Simulation summary

With optB86b-vdW, we obtain for neutral nitrogen at an interstitial site (Nᵢ) in VIr₇ [Fm3̄m] (32-atom simulation cell, Ir-rich chemical potentials) (remark: doubtful: it includes the strain energy of another functional's geometry) a formation energy E_f of 2.33 eV. With r2SCAN+SOC, we obtain for Ti₃S₄Se₂ [P3m1] a DOS within ~0.4 eV of EF of 0.225 states/eV per atom. With HSE06 hybrid DFT, we obtain for Hf₆N₅ [C2/m] (remark: doubtful: it includes the strain energy of another functional's geometry) an E_form of -1.63 eV/atom. Calculations on La₂NiAl₄Ge₂ [I4/mmm] with r2SCAN+rVV10 yield a DOS within ~0.2 eV of EF of 0.499 states/eV per atom.